First-principles data

r2SCAN+SOC run on Y5CuTe4 [I4/m], (110) surface, 13.4 Å film (remark: doubtful: the average over energy may be far from the value at the Fermi level itself, and can even change the other way) finished: density of states within about 0.2 eV of the Fermi energy = 0.425 states/eV per atom
TASK run on TiPt2Cu [I4/mmm], (100) surface, 3.9 Å film finished: density of states within about 0.2 eV of the Fermi energy = 0.726 states/eV per atom
HSE06 run on Sc6MnAs2, slab cut parallel to the (10-10) plane, approximately 12 Å thick, indexed in the ordered unit cell, with La on the outermost Sc sites finished: density of states within about 0.2 eV of the Fermi energy = 0.313 states/eV per atom, spin polarization near the Fermi level = 27.55 %, maximum local spin moment = 3.428 μ_B
optB88-vdW run on Mg4Zn3 [P63/m], (0001) surface plane, 6.9 Å thick layer finished: density of states within about 0.2 eV of the Fermi energy = 0.368 states/eV per atom
r2SCAN run on MgIrRhAl [F-43m] finished: density of states within about 0.2 eV of the Fermi energy = 0.247 states/eV per atom, mean Fermi velocity ⟨v_F⟩ = 9.951 10⁵ m/s
AM05 run on ScRhCuSi2 [I-4m2], (100) surface plane, 5.7 Å thick layer finished: density of states within about 0.2 eV of the Fermi energy = 0.806 states/eV per atom
PBEsol run on Ti4Fe [I4/m], (110) surface plane, 15.0 Å thick layer finished: density of states within about 0.2 eV of the Fermi energy = 1.213 states/eV per atom
HSE06 run on Mg8Ag2In [Imm2], (010) surface plane, 7.1 Å thick layer finished: density of states within about 0.2 eV of the Fermi energy = 0.288 states/eV per atom
HSE06 run on Pt2Cu [Cmcm] finished: density of states within about 0.2 eV of the Fermi energy = 0.420 states/eV per atom
v2-sregTM run on Co2NiAl5 [I4mm] finished: density of states within about 0.2 eV of the Fermi energy = 0.535 states/eV per atom
OFR2 run on NaCl-type RuH, (110) surface plane, 7.0 Å thick layer finished: density of states within about 0.2 eV of the Fermi energy = 0.879 states/eV per atom
PBEsol run on Ta8V [I4/mmm], (110) surface plane, 13.8 Å thick layer finished: density of states within about 0.2 eV of the Fermi energy = 1.271 states/eV per atom
r2SCAN+SOC run on Y2Rh2Zn [C2/c], (010) surface, 8.0 Å film finished: density of states within about 0.2 eV of the Fermi energy = 0.556 states/eV per atom
PBEsol run on NbPd2 [Immm], (010) surface plane, 7.8 Å thick layer finished: density of states within about 0.2 eV of the Fermi energy = 0.871 states/eV per atom
HSE12s run on Y2IrNi [Amm2] finished: density of states within about 0.2 eV of the Fermi energy = 0.530 states/eV per atom, mean Fermi velocity ⟨v_F⟩ = 4.477 10⁵ m/s
PBEsol run on RuRh4Al5 [P4/mmm] finished: density of states within about 0.2 eV of the Fermi energy = 0.227 states/eV per atom
v2-sregTM run on CoAl5 [P-3m1], (11-20) surface, 8.4 Å film (remark: doubtful) finished: density of states within about 0.2 eV of the Fermi energy = 0.512 states/eV per atom
r2SCAN run on NbRhNi [Amm2], (100) surface plane, 13.5 Å thick layer finished: density of states within about 0.2 eV of the Fermi energy = 0.656 states/eV per atom
HSE06 run on Hf2CuGe, slab cut parallel to the (010) plane, approximately 8 Å thick, indexed in the ordered unit cell, with Au on the outermost Cu sites finished: density of states within about 0.2 eV of the Fermi energy = 0.585 states/eV per atom
r2SCAN run on Ru2AuAl3 [P4/mmm], (110) surface plane, 4.3 Å thick layer finished: density of states within about 0.2 eV of the Fermi energy = 0.742 states/eV per atom
r2SCAN run on MgLa2P2, slab cut parallel to the (100) plane, approximately 12 Å thick, indexed in the ordered unit cell, with Y on the outermost La sites finished: density of states within about 0.2 eV of the Fermi energy = 0.504 states/eV per atom
mBEEF run on CaYPd4Al2 [P-6m2], (11-20) surface plane, 10.8 Å thick layer finished: density of states within about 0.2 eV of the Fermi energy = 0.508 states/eV per atom
PBEsol run on Ag3Cu7 [P4mm], (110) surface plane, 3.9 Å thick layer (remark: doubtful) finished: density of states within about 0.2 eV of the Fermi energy = 0.288 states/eV per atom
LDA run on CsRh2As2 [I4/mmm], (101) surface plane, 7.7 Å thick layer finished: density of states within about 0.2 eV of the Fermi energy = 0.746 states/eV per atom
PBEsol run on Y3Au2Zn [P4/mmm], (110) surface plane, 5.0 Å thick layer finished: density of states within about 0.2 eV of the Fermi energy = 1.151 states/eV per atom
PBEsol run on Zr2Sn [I4/mcm], (101) surface plane, 4.4 Å thick layer finished: density of states within about 0.2 eV of the Fermi energy = 1.322 states/eV per atom
HSE06 run on RhSn2 [I4/mcm], (101) surface plane, 10.6 Å thick layer finished: density of states within about 0.2 eV of the Fermi energy = 0.450 states/eV per atom
BLYP run on Co2PdNi [I-4m2], (100) surface plane, 3.6 Å thick layer finished: density of states within about 0.2 eV of the Fermi energy = 1.419 states/eV per atom, maximum local spin moment = 1.933 μ_B
r2SCAN+SOC run on ScRuPtSn [I-4m2], (100) surface plane, 10.7 Å thick layer finished: density of states within about 0.2 eV of the Fermi energy = 0.490 states/eV per atom
r2SCAN run on TaRuRhGe, slab cut parallel to the (100) plane, roughly 8 Å in thickness, outermost Rh sites occupied by Co finished: density of states within about 0.2 eV of the Fermi energy = 0.509 states/eV per atom
PBEsol run on HfAu5 [C2/m], (010) surface plane, 7.9 Å thick layer (remark: doubtful) finished: density of states within about 0.2 eV of the Fermi energy = 0.433 states/eV per atom
PBEsol run on MgPtPdAl [F-43m], (110) surface plane, 17.4 Å thick layer finished: density of states within about 0.2 eV of the Fermi energy = 0.401 states/eV per atom